tetragonal FeYSi(001) [No. 129] was studied in r2SCAN, where its vacuum work function equals 2.83 eV. monoclinic Hf8Sc7Pb6N12(001) [No. 12] was studied in r2SCAN, where its vacuum work function equals 4.60 eV. The (130) surface of Nb5S4 [I4/m] was studied in r2SCAN, where its vacuum work function equals 3.80 eV. The (010) surface of BaRh2Bi2 [P21/m] was studied in r2SCAN+rVV10, where its vacuum work function equals 3.69 eV. orthorhombic Pb3NiLa(110) [No. 65] (spin-paired calculation) was studied in r2SCAN, where its vacuum work function equals 3.86 eV. Within r2SCAN, orthorhombic PdY2(010) [No. 62] is found to have a vacuum work function of 3.15 eV. monoclinic Ir2GeSb(011) [No. 11] was studied in r2SCAN, where its vacuum work function equals 4.77 eV. Within r2SCAN, the (110) surface of ScFeRh2 [Fm-3m] is found to have a vacuum work function of 4.19 eV. hexagonal AlOsThH2(11-24) [No. 194] was studied in r2SCAN, where its vacuum work function equals 3.72 eV. tetragonal Tl2Pt(100) [No. 140] was studied in r2SCAN+rVV10, where its vacuum work function equals 3.75 eV. rhombohedral Th2CSe(10-14) [No. 166] was studied in r2SCAN+rVV10, where its vacuum work function equals 2.40 eV. trigonal Al2ThGe2(0001) [No. 164] was studied in r2SCAN, where its vacuum work function equals 4.21 eV. Within r2SCAN, orthorhombic dicobalt germanide(210) [No. 62] is found to have a vacuum work function of 4.72 eV. Within r2SCAN+rVV10, hexagonal Mo3N4(0001) [No. 194] is found to have a vacuum work function of 7.08 eV. Within r2SCAN, tetragonal Ni8Y3Ge8(001) [No. 139] (spin-paired calculation) is found to have a vacuum work function of 4.69 eV. Within r2SCAN, orthorhombic Pd3Ni2Fe(151) [No. 65] is found to have a vacuum work function of 4.62 eV. Within r2SCAN+D4, rhombohedral Bi6Se(0001) [No. 166] is found to have a vacuum work function of 3.98 eV. rhombohedral Fe3Zr(10-14) [No. 166] was studied in r2SCAN, where its vacuum work function equals 3.53 eV. Within r2SCAN, orthorhombic TiThN2(102) [No. 62] is found to have a vacuum work function of 2.57 eV. Within r2SCAN, hexagonal Zr5Hf2B4N4(10-18) [No. 194] is found to have a vacuum work function of 3.91 eV. hexagonal Zr5Si3C(10-11) [No. 193] was studied in r2SCAN, where its vacuum work function equals 3.28 eV. The (10-1) surface of Mg4MnTaN6 [C2] was studied in r2SCAN, where its vacuum work function equals 4.50 eV. Within r2SCAN, rhombohedral Ni9Mg2La(11-26) [No. 166] is found to have a vacuum work function of 3.82 eV. Within r2SCAN, the (100) surface of Mg4W13Ru12 [I-43m] is found to have a vacuum work function of 4.41 eV. Within r2SCAN, orthorhombic Ir2AlO6(001) [No. 60] is found to have a vacuum work function of 6.08 eV. tetragonal Pd7Co(116) [No. 139] was studied in RPBE, where its vacuum work function equals 4.79 eV. orthorhombic Zr4BN(101) [No. 74] was studied in r2SCAN, where its vacuum work function equals 4.20 eV. Within r2SCAN, the (150) surface of Pd4Au2Hg2Sb [Cmmm] is found to have a vacuum work function of 4.52 eV. Within r2SCAN, orthorhombic manganese diboride(100) [No. 62] is found to have a vacuum work function of 5.18 eV. As measured, MnB2 (P6/mmm) has a work function of 4.13 eV (298 K). Within r2SCAN, orthorhombic NiVB(131) [No. 63] (spin-paired calculation) is found to have a vacuum work function of 4.29 eV. tetragonal chromium monoboride(114) was studied in r2SCAN, where its vacuum work function equals 4.62 eV. Measurements on CrB (Cmcm) find a work function of 3 eV (thermionic emission). rhombohedral Re2Zr(0001) [No. 166] was studied in r2SCAN, where its vacuum work function equals 3.05 eV.